{"formula": "3C-SiC", "case": "Ni_{C}, charge +2, Ni relaxed off the site, like an interstitial beside a vacancy", "xc": "HSE06 (partly with r2SCAN force constants) + T-matrix", "remark": "not checked against measurements; the defect's scattering is probably a little low; a charged defect's resonance can depend on the cell's size; from a small supercell, whose images affect the defect strongly", "f_res,min from the phonon scattering phase shifts, sharp or broad resonance [THz]": 3.8}